Nb2TaKRb2O9 (P3m1) by SOGGA11-X (remark: doubtful: it includes the strain energy of another functional's geometry) -> energy of mixing from Rb2KNb3O9 and Rb2KTa3O9 in the P3m1 structure 3.713 meV/atom